* HfSiO4 in I41/amd, P on Si's site next to a vacancy of Hf, charge -1: r2SCAN meta-GGA (remark: such values missed their lab check, which had only other elements; the frozen core may make Hf's shifts 10 to 20% too large) initial-state Hf 4f binding-energy shift from the perfect crystal (one atom 2.7 Å from the defect's centre) -0.53 eV, initial-state Hf 4f binding-energy shift from the perfect crystal (one atom 3.7 Å from the defect's centre) -0.95 eV, initial-state Hf 4f binding-energy shift from the perfect crystal (one atom 4.1 Å from the defect's centre) 0.01 eV, initial-state Hf 4f binding-energy shift from the perfect crystal (one atom 5.5 Å from the defect's centre) -0.58 eV